Simulation summary

Q: What does PBEsol on HSE06 geometries give for the vacancy–niobium complex (VO–NbZr) in monoclinic zirconium dioxide (space group P2$_1$/c, #14) (charge +2, spin 1/2, on the O site with 3 Zr at a mean 2.09 Å, about C1 symmetry, nucleus: Zr with 6 O at 2.04 to 2.24 Å, 3.57 Å from the atom with the most spin) (remark: hardly checked against measurements for such a metal; the isotropic part lacks core polarization)?
A: The axial ⁹¹Zr hyperfine coupling b (A∥ = a + 2b) is -3.47 MHz.